Computed values

Co4Pt4Ni (space group I4/mmm), (100) surface, 7.9 Å film / GAM / surface energy 2.0 J m-2
NbMo$_{2}$ (space group I4/mmm, #139), (001)-oriented surface, thickness t = 19.1 Å / PET-OMat-S (machine-learned potential) / surface energy 3.5 J m-2
Ti$_{4}$Nb$_{4}$Zn (space group I4/mmm, #139), (100)-oriented surface, thickness t = 18.7 Å / HSE06 hybrid DFT (remark: doubtful: it includes the strain energy of another functional's geometry) / surface energy 2.1 J m-2
ScHf$_{2}$Zr$_{3}$N$_{6}$ (space group C2/m, #12), (010)-oriented surface, thickness t = 9.6 Å / DFT (PBEsol) / surface energy 3.1 J m-2